ScNiH3 in Cmcm by r2SCAN meta-GGA => density 4.53 g/cm³, energy above competing phases -31 meV/atom, cohesive energy 3.66 eV/atom, states at Fermi level 0.32 per eV per atom
SiB3 in Imma by derived from r²SCAN and from diffusion Monte Carlo on cohesion (with LDA's fixed nodes) => cohesive energy per volume by diffusion Monte Carlo 0.562 eV/Å³
Ru$_5$ZnSi$_4$ in R$\bar{3}$m, No. 166, (10$\bar{1}$7) facet by r2SCAN meta-GGA => surface energy 2.2 J/m²
Cu$_2$InAlSe$_2$S$_2$ in P1, No. 1 by the RPA on the bulk modulus (on r²SCAN's orbitals) => bulk modulus by the RPA 75.5 GPa